orthorhombic SbPO$_{4}$ (Cmcm) by HSE06 -> computed direct band gap 5.156 eV
rhombohedral LuInSe$_{2}$ (lutetium indium selenide) (R$\bar{3}$m) by M06-SX -> computed direct band gap 1.996 eV
tetragonal AlCu$_{2}$BSe$_{4}$ (I$\bar{4}$), -3% [001] uniaxial strain by HSE06 -> computed direct band gap 2.518 eV, strain-induced change in total energy 3.515 meV per atom, longitudinal stress in uniaxial tension (+) or compression (−) -1.866 GPa
tetragonal HgNaPS$_{4}$ (I$\bar{4}$) by HSE06 -> computed direct band gap 3.611 eV
hexagonal ordered Ge$_{0.75}$Sn$_{0.25}$C (P$\bar{6}$m2) by HSE06 -> computed direct band gap 1.540 eV
monoclinic PbTiO$_{3}$ (lead titanium oxide) (P2$_{1}$/m), (100) plane strained biaxially by -3% by r²SCAN-L -> computed direct band gap 3.173 eV
chalcopyrite ZnGeAs$_{2}$, -3% strain along [100], no Poisson relaxation by DD-r²SCANH -> computed direct band gap 1.061 eV [experimental value: unstrained ZnGeAs2 (chalcopyrite, I-42d): band gap = 1.16 eV]
monoclinic Al$_{3}$In$_{2}$As$_{4}$Sb (Cm) by SOGGA -> computed direct band gap 0.709 eV
rhombohedral FrKBr$_{2}$ (francium potassium bromide) (R$\bar{3}$m), constrained to the FrKCl$_{2}$ lattice by revPBE0+SOC -> computed direct band gap 6.068 eV
orthorhombic Na$_{2}$O (sodium oxide) (Pnma) by HSE06 -> computed direct band gap 3.475 eV
half-Heusler PdScSb, (001) plane strained biaxially by +0.5% by r²SCAN -> computed direct band gap 1.238 eV
cubic Sr$_{3}$PCl$_{3}$ (Pm$\bar{3}$m) by HSE06 -> computed direct band gap 2.396 eV